Simulation summary

| Formula | Symmetry | Case | Method | Remark | Result |
|---|---|---|---|---|---|
| BaCuZnAl | R3m, #160 | - | PET-MAD-S 1.6 (machine-learned potential) | - | formation energy -0.26 eV/atom |
| CsLi$_2$Sb | R$\bar{3}$m, #166 | - | GGA-PBEsol | - | bulk modulus 17 GPa |
| SrAl$_2$O$_4$ | P2$_1$/m, #11 | - | HSE | doubtful | hole mass (harmonic mean over directions) 1.004 m_e |
| Rb2CrBr4 | I4/mmm | on the lattice of Rb2CrCl4 | GGA-PBEsol | - | net magnetic moment 0.57 μB/atom |